Formula; Case; Functional; Remark; Mixing energy relative to isostructural Hf₂Zr₂Se₃S₅ and Hf₂Zr₂Te₅Se₃ sheets [meV per atom]
Hf₂Zr₂TeSe₃S₄; 2D form; PBEsol; doubtful: it includes the strain energy of another functional's geometry; -0.250